Computed values

[HISS] Mg2La3In (1 0 1) in P4/mmm, d_slab = 14.8 Å: density of states within about 0.2 eV of the Fermi level = 0.791 states/eV per atom
[r2SCAN] Zr3TaC2N2 (11-20) in R-3m, d_slab = 6.4 Å (remark: doubtful): density of states within about 0.2 eV of the Fermi level = 0.427 states/eV per atom
[HSE06+D3(BJ)] ordered GaSe0.75S0.25 in Pmc2_1: computed widest gap near the Fermi level = 1.957 eV, computed gap between filled and empty levels = 1.957 eV
[PBEsol] PtGe2 (platinum digermanide) in P-1, neutral antisite Pt on the Ge sublattice (site 1 of 2), supercell of 36 atoms: density of states within about 0.4 eV of the Fermi level = 0.397 states/eV per atom
[r2SCAN] Fe8Si (1 0 1) in I4/mmm, d_slab = 12.5 Å (remark: doubtful: this method may have relaxed the cell to another structure than the given one): magnetic moment = 2.38 μB per atom
[r2SCAN] Co2Pt6Cu5Ni3 in C2: density = 14.38 g/cm³, mean distance to the nearest neighbour = 2.575 Å, lattice constant a = 5.219 Å, lattice constant b = 15.12 Å, lattice constant c = 5.217 Å, β of the conventional cell = 91.30 °
[rev-vdW-DF2] ordered NbWS2.5Se1.5 in Cm, neutral vacancy on the S sublattice (site 5 of 5), pure-element reservoirs, 24-atom supercell (remark: doubtful: it includes the strain energy of another functional's geometry): formation energy = 2.82 eV
[HSE06] CsPbCl2Br (1 0 1) in P4/mbm, d_slab = 9.4 Å: surface energy = 0.15 J/m²